DFT results

When an H atom (of a hydroxyl; nearest O at 0.994 and 1.72 Å; its O has Ga at 1.87 Å (which has 5 O), In at 2.16 Å (6 O)) at interstitial H (charge -1; as a hydroxyl; nearest metals Ga at 2.4 Å, In at 2.6 Å, Ga at 2.8 Å, In at 3.0 Å and In at 3.1 Å) in amorphous oxide of In and Ga in the atomic ratio 2:1 is calculated with LAK on r2SCAN geometries (remark: such values missed their lab check, which had only other elements; a learned potential made the glass; metals trap two of the electrons, and in HSE06 such forms are almost never as stable as charge +1), the ²H quadrupolar coupling constant (C_Q) is 0.204 MHz and the quadrupolar asymmetry parameter ηQ is 0.07.
When an H atom (of a hydroxyl; nearest O at 1.023 and 1.52 Å; its O has Zn at 2.12 Å (which has 4 O), In at 2.13 Å (5 O), In at 2.25 Å (6 O)) at interstitial H (charge +1; as a hydroxyl; nearest metals In at 2.6 Å, In at 2.7 Å, In at 2.7 Å, Zn at 2.8 Å and In at 2.9 Å) in amorphous oxide of In and Zn in the atomic ratio 2:1 is calculated with LAK on r2SCAN geometries (remark: such values missed their lab check, which had only other elements; a learned potential made the glass; includes a lasting rearrangement of the glass), the ²H quadrupolar coupling constant (C_Q) is 0.139 MHz and the quadrupolar asymmetry parameter ηQ is 0.03.
When an H atom (neighbours Ga at 1.54 Å (which has 3 O); nearest O at 2.66 and 2.69 Å; H at 2.20 Å) at an O vacancy holding two H (charge 0; as two H on metals; the missing O was bonded to 2 Ga and 1 Zn; nearest metals Ga at 1.8 Å, Ga at 2.1 Å, Zn at 2.1 Å, Ga at 3.5 Å and Zn at 3.7 Å) in amorphous oxide of Ga and Zn in the atomic ratio 1:1 is calculated with LAK on r2SCAN geometries (remark: such values missed their lab check, which had only other elements; a learned potential made the glass), the ²H quadrupolar coupling constant (C_Q) is 0.081 MHz and the quadrupolar asymmetry parameter ηQ is 0.06.
We ran HSE06 on r2SCAN geometries on an H atom (neighbours Ga at 1.63 Å (which has 3 O), In at 2.25 Å (5 O); nearest O at 2.64 and 2.67 Å) at an O vacancy with one H 4.1 Å away (charge +1; as H on metal; the missing O was bonded to 2 Ga and 1 Zn; the metals nearest to the vacant site are Zn at 2.0 Å, Ga at 2.5 Å, Ga at 3.3 Å, In at 3.6 Å and In at 3.7 Å) in amorphous InGaZnO4 of low density (4.75 g/cm³) (remark: such values missed their lab check, which had only other elements; a learned potential made the glass; includes a lasting rearrangement of the glass) and found that its ²H quadrupolar coupling constant (C_Q) is 0.054 MHz and its quadrupolar asymmetry parameter ηQ is 0.36.
When an H atom (neighbours Ga at 1.59 Å (which has 3 O); nearest O at 2.53 and 2.59 Å) at an O vacancy holding two H (charge +2; as one H on metal and a hydroxyl; the missing O was bonded to 1 In and 2 Ga; nearest metals Ga at 1.8 Å, In at 2.2 Å, Ga at 2.5 Å, Ga at 3.4 Å and Ga at 3.8 Å) in amorphous In-Ga-Zn-O (In:Ga:Zn = 2:3:1) is calculated with LAK on r2SCAN geometries (remark: such values missed their lab check, which had only other elements; a learned potential made the glass), the ²H quadrupolar coupling constant (C_Q) is 0.068 MHz and the quadrupolar asymmetry parameter ηQ is 0.18.
We ran HSE06 on r2SCAN geometries on an H atom (neighbours In at 1.80 Å (which has 5 O); nearest O at 2.49 and 2.54 Å) at interstitial H (charge -1; as H on metal; nearest metals In at 1.8 Å, Ga at 2.4 Å, Ga at 2.9 Å, In at 2.9 Å and Zn at 3.0 Å) in amorphous In-Ga-Zn-O (In:Ga:Zn = 3:2:1) (remark: such values missed their lab check, which had only other elements; a learned potential made the glass; usually not the lowest form at this charge) and found that its ²H quadrupolar coupling constant (C_Q) is 0.045 MHz and its quadrupolar asymmetry parameter ηQ is 0.27.
We ran LAK on r2SCAN geometries on an H atom (neighbours Zn at 1.65 Å (which has 3 O), In at 1.90 Å (5 O); nearest O at 2.66 and 2.86 Å) at an O vacancy holding two H (charge 0; as two H on metals; the missing O was bonded to 2 In and 1 Zn; nearest metals Zn at 2.0 Å, In at 2.2 Å, In at 2.5 Å, Zn at 2.7 Å and In at 3.5 Å) in amorphous oxide of In and Zn in the atomic ratio 5:1 (remark: such values missed their lab check, which had only other elements; a learned potential made the glass; includes a lasting rearrangement of the glass) and found that its ²H quadrupolar coupling constant (C_Q) is 0.060 MHz and its quadrupolar asymmetry parameter ηQ is 0.49.
When an H atom (neighbours Ga at 1.68 Å (which has 3 O), Zn at 1.94 Å (3 O); nearest O at 2.84 and 2.88 Å) at an O vacancy holding one H (charge +1; as H on metal; the missing O was bonded to 1 Ga and 2 Zn; nearest metals Ga at 1.8 Å, Zn at 1.9 Å, Zn at 2.4 Å, Zn at 3.3 Å and Zn at 3.4 Å) in amorphous oxide of Ga and Zn in the atomic ratio 1:2 is calculated with HSE06 on r2SCAN geometries (remark: such values missed their lab check, which had only other elements; a learned potential made the glass), the ²H quadrupolar coupling constant (C_Q) is 0.071 MHz and the quadrupolar asymmetry parameter ηQ is 0.04.
When an H atom (of a hydroxyl; nearest O at 1.015 and 1.52 Å; its O has Ga at 1.83 Å (which has 4 O), Zn at 2.11 Å (5 O), In at 2.47 Å (4 O)) at interstitial H (charge -1; as a hydroxyl; nearest metals Ga at 2.3 Å, Zn at 2.6 Å, Ga at 2.6 Å, In at 2.8 Å and In at 2.8 Å) in amorphous In-Ga-Zn-O (In:Ga:Zn = 2:1:3) is calculated with LAK on r2SCAN geometries (remark: such values missed their lab check, which had only other elements; a learned potential made the glass; metals trap two of the electrons, and in HSE06 such forms are almost never as stable as charge +1; includes a lasting rearrangement of the glass), the ²H quadrupolar coupling constant (C_Q) is 0.152 MHz and the quadrupolar asymmetry parameter ηQ is 0.13.
When an H atom (of a hydroxyl; nearest O at 0.979 and 1.86 Å; its O has In at 2.07 Å (which has 6 O), In at 2.17 Å (5 O)) at interstitial H (charge +1; as a hydroxyl; nearest metals In at 2.5 Å, In at 2.5 Å, In at 2.7 Å, Zn at 3.0 Å and In at 3.3 Å) in amorphous In-Ga-Zn-O (In:Ga:Zn = 2:1:2) is calculated with LAK on r2SCAN geometries (remark: such values missed their lab check, which had only other elements; a learned potential made the glass), the ²H quadrupolar coupling constant (C_Q) is 0.247 MHz and the quadrupolar asymmetry parameter ηQ is 0.05.
We ran DFT (r2SCAN) on an H atom (neighbours Ga at 1.71 Å (which has 5 O), Ga at 1.82 Å (4 O); nearest O at 2.40 and 2.58 Å) at an O vacancy holding two H (charge 0; as two H on metals; the missing O was bonded to 3 Ga; nearest metals Ga at 1.7 Å, Ga at 1.9 Å, Ga at 2.1 Å, Zn at 2.9 Å and Ga at 3.0 Å) in amorphous Ga-Zn oxide (Ga:Zn = 5:1) (remark: such values missed their lab check, which had only other elements; a learned potential made the glass; the sign means little, as η is near 1) and found that its ²H quadrupolar coupling constant (C_Q) is -0.036 MHz and its quadrupolar asymmetry parameter ηQ is 0.94.
We ran LAK on r2SCAN geometries on an H atom (neighbours Ga at 1.55 Å (which has 3 O); nearest O at 2.54 and 2.67 Å) at interstitial H (charge -1; as H on metal; nearest metals Ga at 1.5 Å, Zn at 2.4 Å, Ga at 2.5 Å, Ga at 2.9 Å and Ga at 3.3 Å) in amorphous oxide of Ga and Zn in the atomic ratio 2:1 (remark: such values missed their lab check, which had only other elements; a learned potential made the glass; usually not the lowest form at this charge) and found that its ²H quadrupolar coupling constant (C_Q) is 0.082 MHz and its quadrupolar asymmetry parameter ηQ is 0.04.
When an H atom (neighbours Ga at 1.58 Å (which has 3 O), In at 2.36 Å (5 O); nearest O at 2.75 and 2.77 Å) at an O vacancy holding one H (charge -1; as H on metal; the missing O was bonded to 2 In and 1 Ga; nearest metals Ga at 1.6 Å, In at 2.4 Å, In at 2.5 Å, Ga at 3.2 Å and Ga at 3.4 Å) in amorphous oxide of In and Ga in the atomic ratio 1:2 is calculated with LAK on r2SCAN geometries (remark: such values missed their lab check, which had only other elements; a learned potential made the glass; metals trap two of the electrons, and in HSE06 such forms are almost never as stable as charge +1; includes a lasting rearrangement of the glass), the ²H quadrupolar coupling constant (C_Q) is 0.082 MHz and the quadrupolar asymmetry parameter ηQ is 0.13.
When an H atom (of a hydroxyl; nearest O at 0.975 and 1.97 Å; its O has Ga at 1.88 Å (which has 4 O), Ga at 2.02 Å (5 O)) at interstitial H (charge -1; as a hydroxyl; nearest metals Ga at 2.4 Å, Ga at 2.4 Å, In at 3.0 Å, In at 3.0 Å and Zn at 3.3 Å) in amorphous In-Ga-Zn-O (In:Ga:Zn = 3:1:1) is calculated with HSE06 on r2SCAN geometries (remark: such values missed their lab check, which had only other elements; a learned potential made the glass; metals trap two of the electrons, and in HSE06 such forms are almost never as stable as charge +1; includes a lasting rearrangement of the glass), the ²H quadrupolar coupling constant (C_Q) is 0.262 MHz and the quadrupolar asymmetry parameter ηQ is 0.10.
When an H atom (of a hydroxyl; nearest O at 1.025 and 1.49 Å; its O has Zn at 1.94 Å (which has 4 O), In at 2.02 Å (4 O)) at an O vacancy holding two H (charge +2; as one H on metal and a hydroxyl; the missing O was bonded to 2 In and 2 Zn; nearest metals Zn at 1.9 Å, Zn at 1.9 Å, In at 2.6 Å, In at 2.9 Å and Zn at 3.3 Å) in amorphous oxide of In and Zn in the atomic ratio 1:5 is calculated with HSE06 on r2SCAN geometries (remark: such values missed their lab check, which had only other elements; a learned potential made the glass), the ²H quadrupolar coupling constant (C_Q) is 0.142 MHz and the quadrupolar asymmetry parameter ηQ is 0.21.
When an H atom (neighbours Ga at 1.80 Å (which has 4 O), Ga at 1.81 Å (4 O); nearest O at 2.51 and 2.54 Å; H at 2.26 Å) at an O vacancy holding two H (charge +2; as one H on metal and a hydroxyl; the missing O was bonded to 1 In and 2 Ga; nearest metals Ga at 1.8 Å, Ga at 1.9 Å, In at 2.3 Å, Ga at 3.1 Å and Ga at 3.3 Å) in amorphous oxide of In and Ga in the atomic ratio 1:5 is calculated with DFT (r2SCAN) (remark: such values missed their lab check, which had only other elements; a learned potential made the glass), the ²H quadrupolar coupling constant (C_Q) is 0.062 MHz and the quadrupolar asymmetry parameter ηQ is 0.06.
We ran DFT (r2SCAN) on an H atom (neighbours In at 1.85 Å (which has 4 O), Zn at 1.87 Å (4 O), In at 2.34 Å (3 O); nearest O at 2.42 and 2.47 Å) at an O vacancy with one H 3.6 Å away (charge -1; as H on metal; the missing O was bonded to 3 In and 1 Zn; the metals nearest to the vacant site are In at 1.7 Å, In at 2.0 Å, In at 2.3 Å, In at 3.5 Å and In at 3.9 Å) in amorphous In-Ga-Zn oxide (In:Ga:Zn = 10:1:1) (remark: such values missed their lab check, which had only other elements; a learned potential made the glass; it may ionize in a larger cell; metals trap two of the electrons, and in HSE06 such forms are almost never as stable as charge +1) and found that its ²H quadrupolar coupling constant (C_Q) is -0.036 MHz and its quadrupolar asymmetry parameter ηQ is 0.87.
We ran HSE06 on r2SCAN geometries on an H atom (of a hydroxyl; nearest O at 0.990 and 1.81 Å; its O has In at 2.10 Å (which has 5 O), Zn at 2.26 Å (5 O), In at 2.28 Å (5 O)) at an O vacancy holding two H (charge +2; as one H on metal and a hydroxyl; the missing O was bonded to 3 In and 1 Zn; nearest metals In at 2.2 Å, In at 2.4 Å, Zn at 2.5 Å, In at 3.1 Å and In at 3.2 Å) in amorphous In-Ga-Zn-O (In:Ga:Zn = 1:3:6) (remark: such values missed their lab check, which had only other elements; a learned potential made the glass) and found that its ²H quadrupolar coupling constant (C_Q) is 0.224 MHz and its quadrupolar asymmetry parameter ηQ is 0.02.
When an H atom (neighbours Zn at 1.70 Å (which has 3 O), In at 1.85 Å (4 O), In at 2.26 Å (4 O); nearest O at 2.37 and 2.48 Å) at an O vacancy holding one H (charge -1; as H on metal; the missing O was bonded to 3 In and 1 Zn; nearest metals Zn at 1.7 Å, In at 1.9 Å, In at 2.0 Å, In at 2.4 Å and Ga at 3.7 Å) in amorphous In-Ga-Zn-O (In:Ga:Zn = 2:1:1) is calculated with LAK on r2SCAN geometries (remark: such values missed their lab check, which had only other elements; a learned potential made the glass; it may ionize in a larger cell; metals trap two of the electrons, and in HSE06 such forms are almost never as stable as charge +1), the ²H quadrupolar coupling constant (C_Q) is 0.061 MHz and the quadrupolar asymmetry parameter ηQ is 0.35.
When an H atom (of a hydroxyl; nearest O at 0.986 and 1.74 Å; its O has Zn at 1.99 Å (which has 4 O), Zn at 2.03 Å (4 O), Zn at 2.12 Å (6 O)) at interstitial H (charge +1; as a hydroxyl; nearest metals Zn at 2.3 Å, Zn at 2.4 Å, In at 2.5 Å, Zn at 2.5 Å and Zn at 2.6 Å) in amorphous oxide of In and Zn in the atomic ratio 1:2 is calculated with HSE06 on r2SCAN geometries (remark: such values missed their lab check, which had only other elements; a learned potential made the glass), the ²H quadrupolar coupling constant (C_Q) is 0.224 MHz and the quadrupolar asymmetry parameter ηQ is 0.05.
We ran HSE06 on r2SCAN geometries on an H atom (neighbours Ga at 1.57 Å (which has 3 O); nearest O at 2.70 and 2.73 Å) at an O vacancy holding two H (charge +2; as one H on metal and a hydroxyl; the missing O was bonded to 2 Ga and 1 Zn; nearest metals Ga at 1.6 Å, Zn at 2.7 Å, Ga at 2.8 Å, Ga at 2.8 Å and Ga at 3.1 Å) in amorphous In-Ga-Zn-O (In:Ga:Zn = 1:2:1) (remark: such values missed their lab check, which had only other elements; a learned potential made the glass) and found that its ²H quadrupolar coupling constant (C_Q) is 0.070 MHz and its quadrupolar asymmetry parameter ηQ is 0.07.
We ran DFT (r2SCAN) on an H atom (neighbours In at 1.83 Å (which has 5 O), In at 2.06 Å (4 O), Zn at 2.16 Å (4 O); nearest O at 2.34 and 2.51 Å) at interstitial H (charge -1; as H on metal; nearest metals In at 1.8 Å, In at 2.1 Å, Zn at 2.2 Å, Zn at 2.4 Å and Zn at 3.2 Å) in amorphous In-Ga-Zn-O (In:Ga:Zn = 1:1:4) (remark: such values missed their lab check, which had only other elements; a learned potential made the glass; usually not the lowest form at this charge) and found that its ²H quadrupolar coupling constant (C_Q) is 0.037 MHz and its quadrupolar asymmetry parameter ηQ is 0.65.
We ran HSE06 on r2SCAN geometries on an H atom (neighbours Ga at 1.59 Å (which has 3 O), Ga at 2.14 Å (2 O); nearest O at 2.64 and 2.88 Å) at an O vacancy holding one H (charge -1; as H on metal; the missing O was bonded to 3 Ga; nearest metals Ga at 1.5 Å, Ga at 2.1 Å, Ga at 2.4 Å, Ga at 3.7 Å and Ga at 3.8 Å) in amorphous In-Ga-Zn-O (In:Ga:Zn = 1:4:1) (remark: such values missed their lab check, which had only other elements; a learned potential made the glass; metals trap two of the electrons, and in HSE06 such forms are almost never as stable as charge +1) and found that its ²H quadrupolar coupling constant (C_Q) is 0.075 MHz and its quadrupolar asymmetry parameter ηQ is 0.08.